Compound; Symmetry; Case; Method; Remark; Result
AlMe3 adsorbed on GaAs(110), with one OH on each top Ga and one H on each top As; -; non-dissociative adsorption, θ = 0.74 nm⁻²; HSE06-D3//r²SCAN+rVV10; "not checked against measurements; counts from the monomer, though the vapour can be largely dimers; the surface is metastable, as it has a lower form; at best metastable, as a reacted form is lower in r2SCAN+rVV10"; adsorption energy (negative if bound) -1.61 eV
LaPdGa₆; P4/mmm; structure optimized with r2SCAN; LAK + Boltzmann transport with a constant mean free path; "the same calculation in r2SCAN missed its lab check; so anisotropic that a polycrystal's value can lie far from the mean"; "apparent carrier density from the size of the mean Hall coefficient at 295 K 0.830 ×10²² cm⁻³; Hall mobility at 295 K per nm of mean free path 4.13 cm²/(V s)"
bare Cu(111) slab; -; "reaction Ru(EtCp)2 → C14H17Ru* + H* (by C-H scission; Ru(EtCp)2 = bis(ethylcyclopentadienyl)ruthenium) at a full inhibitor layer of aniline (bound by aniline → C6H6N* + ½ H2; 5.4 per nm²), less one molecule per cell,, supercell area 1.48 nm², p_gas = 10 Pa"; transition-state theory on r²SCAN+rVV10; "not checked against measurements; with estimated vibrations"; "Arrhenius activation energy of the reaction from the adsorbed state (250 °C) 2.02 eV; log10 of the prefactor of the reaction from the adsorbed state in s⁻¹ (250 °C) 13.9; log10 of the rate constant of the reaction from the adsorbed state in s⁻¹ (250 °C) -5.6; log10 of the reverse rate constant in s⁻¹ (250 °C) 9.3; log10 of the reaction probability per collision (250 °C) -18.4"
bare Mo(110); -; band of the symmetric C-H stretch of CH2 bonded to C and S (one mode per cell) at the reacting site after the step EtSH → SEt* + H* (EtSH dissociates at a bond to H), 1.1 nm² cell; rev-vdW-DF2; the product may have lower forms; mean length of the stretching bonds 1.101 Å
the gas-phase dissociative electron attachment e⁻ + CoOBr2 → CoBr2⁻ + O; -; -; r²SCAN-D4//ωB97X-D3(BJ); not checked against measurements; thermochemical threshold energy at 0 K 0.36 eV
Si; -; Ag substitutional, charge -1, spin 1, about C3v symmetry, nucleus: Ag with 4 Si at 2.41 to 2.46 Å, part of the defect and with the most spin; r²SCAN on HSE06 geometries; "transition-metal guests' couplings missed their lab check; the ground state is unsure; the orbital term is left out, and may be large"; axial ¹⁰⁷Ag hyperfine coupling b (A∥ = a + 2b) 8.32 MHz
gaseous SiH2(SMe2); -; name: (dimethyl sulfide)dihydridosilicon; ωB97M-V//ωB97X-D3(BJ); -; "Si 3p share of the extra electron's orbital in the fragmented anion 98 %; root-mean-square radius of the extra electron's orbital in the fragmented anion 2.0 Å"
near-interfacial V_O in an amorphous Al₂O₃/InGaZn₄O₇ bilayer, both layers amorphous; -; 2.2 Å deep in a-InGaZn₄O₇, measured from interface 1; HISS; "one site in one model; shallow levels aren't counted; a lower structure may be missing"; "stable charge with the Fermi level at the VBM of amorphous InGaZn4O7 2 e; stable charge with the Fermi level at the CBM of amorphous InGaZn4O7 0.00 e"
dissociation of adsorbed CH₂C(CH)OH into adsorbed CH₂C(CH)O and H on Pt(111); -; -; harmonic transition-state theory on RPBE//rev-vdW-DF2; -; "log10 of the forward rate constant in s⁻¹ (200 °C) 5.4; log10 of the forward rate constant in s⁻¹ (300 °C) 6.7; log10 of the forward rate constant in s⁻¹ (400 °C) 7.7; log10 of the backward rate constant in s⁻¹ (300 °C, per site at unit coverages) 5.8"
gas-phase reaction HCl + SiH(OSiH3)3 → H2 + SiCl(OSiH3)3; -; "second reactant: a molecular model of a hydride; surface modeled: silica"; transition-state theory with Eckart tunneling on PW6B95-D3(BJ)//ωB97X-D3(BJ); not checked against measurements; "log10 of the rate constant in cm³ molecule⁻¹ s⁻¹ (100 °C, high-pressure limit) -31.5; log10 of the rate constant in cm³ molecule⁻¹ s⁻¹ (200 °C, high-pressure limit) -27.6; log10 of the rate constant in cm³ molecule⁻¹ s⁻¹ (300 °C, high-pressure limit) -25.1; log10 of the rate constant in cm³ molecule⁻¹ s⁻¹ (400 °C, high-pressure limit) -23.2"
cleavage of the Si–Ge bond by aqueous OH⁻ in the SiH(GeH₃)₂-GeH₃ cluster model of SiGe; -; 3 additional explicit water molecules, 1 M etchant, associative mechanism; PBE0-D3(BJ)/SMD//B3LYP-D4; this method missed its lab check; "Gibbs energy of the reactant complex relative to the separated reactants (25 °C) 33.1 kJ/mol; Gibbs energy of the first transition state relative to the separated reactants (Si-O forms, 25 °C) 60.9 kJ/mol; Gibbs energy of the first intermediate relative to the separated reactants (adduct, 25 °C) 35.2 kJ/mol; Gibbs energy of the second intermediate relative to the separated reactants (with the bond broken and a new group on the center, 25 °C) 34.2 kJ/mol; Gibbs energy of the third transition state relative to the separated reactants (H transfer, 25 °C) 34.0 kJ/mol; Gibbs energy of the product complex relative to the separated reactants (25 °C) -26.4 kJ/mol"
the gas-phase dissociative ionization e⁻ + SnCl2Br2 → SnCl2Br + Br⁺ + 2 e⁻; -; -; PBE0-D3(BJ)//ωB97X-D3(BJ); not checked against measurements; thermochemical threshold energy at 0 K 14.70 eV
W_In-H complex near the amorphous Al₂O₃/bixbyite In₂O₃(001) interface; -; 6.6 Å past interface 1 into the bixbyite In₂O₃; HSE; "one site in one model; the passivant doesn't stay bonded at the defect"; "net spin moment (charge state +3) 1 μB; largest Hirshfeld spin of one atom, on W (charge state +3) 0.75 μB"
amorphous Al₂O₃ with a surface F density of 7.2 nm⁻²; -; reaction F* + MoOCl4 → Cl* + MoOFCl3, in-plane cell area 1.11 nm²; r²SCAN+rVV10; "this method missed its lab check on barriers; a lower path may exist; one patch of a glass that a learned potential made; the slab has a lower form"; transition-state energy (relative to the separated reactants) -0.31 eV
MgRh6As4; P-6m2; r2SCAN structure; r²SCAN; -; "ballistic conductance per area (across the (0001) plane) 0.338 ×10¹⁵ S/m²; ballistic conductance per area (across the (10-10) plane) 0.328 ×10¹⁵ S/m²; ballistic conductance per area (across the (11-20) plane) 0.333 ×10¹⁵ S/m²; ballistic conductance per area (across the (10-11) plane) 0.342 ×10¹⁵ S/m²"
wurtzite AlN; P63mc; Se on N's site, in its lowest form at each charge; r²SCAN; not checked against measurements; "lowest principal value of the elastic dipole (positive if it expands the crystal) (charge 0) 22.3 eV; middle principal value of the elastic dipole (positive if it expands the crystal) (charge 0) 23.7 eV; highest principal value of the elastic dipole (positive if it expands the crystal) (charge 0) 25.4 eV"
gaseous (CH3)2CC(OH)CHC(O)C(CH3)3; -; -; ωB97M-V//ωB97X-D3(BJ); not checked against measurements; adiabatic ionization energy (the cation is rearranged) 5.64 eV
H-terminated Ge(111) (one H per surface Ge atom); -; etch step F2(g) → F (on the site's neighbour Ge and a further Ge) + F (on the site's own Ge), with the surface's Ge-Ge parted (the first reaction of F2 near the Ge-Ge back bond of (*Ge)3GeF), A_cell = 1.25 nm²; r²SCAN+rVV10; -; change in the cell's outward dipole (with the products adsorbed, from the surface before the step) -0.19 e Å
disordered RuO2 layer on Ru(0001), with 3.8 OH per nm² (a model of ruthenium's native oxide); -; "HfCl4 adsorbed on a full inhibitor layer of (dimethylamino)trimethylsilane (bound by SiMe3(NMe2) + H* → SiC3H9* + C2H7N; 2.5 per nm²), 1.57 nm² cell, gas at 10 Pa"; transition-state theory on r²SCAN+rVV10; "not checked against measurements; one patch of a glass that a learned potential made; with estimated vibrations"; log10 of the equilibrium fractional coverage by the intact molecule, ignoring reactions (250 °C) -9.2
amorphous Ga-Zn-O with Ga:Zn = 1:5; -; "Zn atom (bonded to 4 O; to 3 O without the defect; 2.74 Å from the defect) at an O vacancy holding one H (charge +1; as H on metal; the missing O was bonded to 4 Zn; nearest metals Zn at 1.7 Å, Zn at 2.1 Å, Zn at 2.7 Å, Zn at 2.7 Å and Ga at 3.2 Å)"; r²SCAN; "not checked against measurements; a learned potential made the glass; without the cell's charged background, about 0.2 eV higher per unit of positive charge; with the core hole its sign may differ"; "initial-state Zn 1s binding-energy shift (relative to its element's mean in the defect-free film) 0.33 eV; initial-state Zn 1s binding-energy shift (relative to the same atom without the defect) -0.22 eV"
bare W(110); -; "reaction [C4H10N]* + HfCp(NMe2)3 → NMe2* + [C4H10N]Hf(C5H5)(NMe2)2 (HfCp(NMe2)3 = (cyclopentadienyl)tris(dimethylamido)hafnium) at a full inhibitor layer of butylamine (bound by BuNH2 → C4H10N* + ½ H2; 6.1 per nm²), less one molecule per cell,, 1.48 nm² cell, gas at 10 Pa"; transition-state theory on optB88-vdW//r²SCAN+rVV10; "not checked against measurements; from a constrained structure, not a true saddle; with estimated vibrations"; log10 of the rate constant of the reaction from the adsorbed state in s⁻¹ (250 °C) -70.9
gas-phase reaction [GaH2(NEtMe)]2 → 2 GaH2(NEtMe); -; -; ωB97M-V//PBE0-D3(BJ); not checked against measurements; "dissociation enthalpy at 298 K 191.0 kJ/mol; Gibbs energy of reaction at 298 K and 1 bar 125 kJ/mol; Gibbs energy of reaction at 500 K and 1 bar 80 kJ/mol; Gibbs energy of reaction at 700 K and 1 bar 36 kJ/mol"
c-BP; -; Ge substituting for P, under the most favourable growth conditions for the dopant, Δμ_Ge = 0 eV and Δμ_P = -0.7 eV relative to the elemental phases; r²SCAN with HSE06 band edges; not checked against measurements; "formation energy with Fermi level at valence band top (charge 0) 1.99 eV; formation energy with Fermi level at valence band top (charge -1) 2.24 eV; formation energy with Fermi level in mid gap 1.26 eV"
Mg₂Rh; I4/mmm; structure optimized with r2SCAN; r²SCAN; -; mean Fermi velocity 8.31 ×10⁵ m/s